compound  space group  case  theory  remark  result
anatase TiO2  I41/amd  Ta on Ti's site, with the pure elements as reservoirs  r2SCAN with HSE06 band edges  not checked against measurements  ΔHf (EF = E_VBM + Eg/2) -0.96 eV; most stable charge state with the Fermi level at midgap 1 e
F-covered InP(110) at a coverage of 10.9 F atoms/nm², starting from the clean surface  -  reaction F(g) → F(surface), 1.47 nm^2 surface supercell  RPBE//r2SCAN+rVV10  r2SCAN+rVV10 missed its lab check on metals; a rebuilt layer, which a real surface needn't reach  mean energy change of the reaction on going from zero to this coverage -3.98 eV